## α-Al2O3 in R-3c, C on Al's site next to Zr on Al's site, charge -1, spin 1/2, about C1 symmetry, nucleus: O with 3 Al at 1.77 to 1.88 Å, 2.45 Å from the atom with the most spin
r²SCAN on HSE06 geometries results
remark: this charge is never the stable one; in a test radical the isotropic part was over 25% off the all-electron value
¹⁷O Fermi contact term: -25.4 MHz
anisotropic ¹⁷O hyperfine coupling constant b (A∥ = a + 2b): -5.19 MHz